Simulation summary

| crystal | space group | case | functional | defect formation energy [eV] |
|---|---|---|---|---|
| Ga₃Al₅PAs₇ | Pm, No. 6 | neutral aluminum vacancy (site 2 of 5), pure-element reservoirs, 32-atom supercell | PET-MAD-S 1.6 (machine-learned potential) | 4.6 |